Computed values

HSE06 gives K₃RbCu₂Au₂Cl₄Br₈ (P-4m2) a volume of 31 Å³/atom. r2SCAN predicts that La₈As₄SbP₃ (I4/mmm) has a volume of 30 Å³/atom.